compound; symmetry; system; method; result
LiTaO3; #167; -1.5% uniaxial strain along [1-100]; PW91; "E_strain 1.775 meV atom⁻¹; uniaxial stress σ (positive in tension) -3.522 GPa"
CdZn5S5Se; #156; +1.6% biaxial strain in the (10-10) plane, other dimensions held; Stillinger-Weber (force field); "E_strain 5.929 meV atom⁻¹; mean in-plane normal stress in the tension-positive convention 2.664 GPa"
ScInN2; R-3m; -4.5% uniaxial strain along [0001], other dimensions held; MACE-MPA-0 (machine-learned potential); "E_strain 22.72 meV atom⁻¹; uniaxial stress σ (positive in tension) -14.11 GPa"
LaNi2As2; #129; -3.6% biaxial strain in the (001) plane, other dimensions held; PET-OMat-S (machine-learned potential); "E_strain 37.96 meV atom⁻¹; mean in-plane normal stress in the tension-positive convention -10.76 GPa"
Sb2Te3; #166; +1% biaxial strain in the (0001) plane; optB88-vdW; "E_strain 1.298 meV atom⁻¹; mean in-plane normal stress in the tension-positive convention 0.599 GPa"
lonsdaleite (C); -; +0.8% biaxial strain in the (0001) plane; LCBOP (force field); "E_strain 2.760 meV atom⁻¹; mean in-plane normal stress in the tension-positive convention 9.601 GPa"
YIn2N3; #15; -3% biaxial strain in the (001) plane; PET-MAD-S 1.6 (machine-learned potential); "E_strain 27.88 meV atom⁻¹; mean in-plane normal stress in the tension-positive convention -11.89 GPa"
In3AlP2As2; #25; +3% biaxial strain in the (001) plane, other dimensions held; PET-OMat-S (machine-learned potential); "E_strain 17.64 meV atom⁻¹; mean in-plane normal stress in the tension-positive convention 3.369 GPa"
AgReO4; I41/a; +3.6% biaxial strain in the (100) plane; PET-OMAD-S (machine-learned potential); "E_strain 6.207 meV atom⁻¹; mean in-plane normal stress in the tension-positive convention 1.833 GPa"
B4N3P; #8; -0.75% biaxial strain in the (001) plane; PET-OMat-S (machine-learned potential); "E_strain 1.511 meV atom⁻¹; mean in-plane normal stress in the tension-positive convention -4.504 GPa"
SnSiS2Se2; -; two-dimensional structure, +6% biaxial strain in its plane; r²SCAN; "E_strain 79.06 meV atom⁻¹; mean in-plane 2D stress (positive = tensile) 4.965 N/m"
monoclinic Cu2SnS3; -; -1% biaxial strain in the (001) plane; GGA-PBE; "E_strain 1.801 meV atom⁻¹; mean in-plane normal stress in the tension-positive convention -1.293 GPa"